First-principles data

HSE06 ΔSCF on r2SCAN geometries gives Sb incorporated on the Zr sublattice in baddeleyite (ZrO2) (charge +1, atom: Zr with 7 O at 2.04 to 2.26 Å, 3.9 Å from the defect) (remark: such values missed their lab check, which had only other elements) a core-level Zr 3d binding-energy shift (relative to the perfect crystal) of 0.35 eV.